Calculated properties

Q: What does PBEsol on HSE06 geometries give for the gold-nitrogen pair (AuSi–NSi) in diamond cubic elemental silicon (charge -1, spin 1/2, about Cs symmetry, nucleus: Si with 4 Si at 2.36 to 2.37 Å, 5.9 Å from the atom with the most spin, mean of 2 alike)?
A: The local spin population from Voronoi analysis is 0.032 electrons.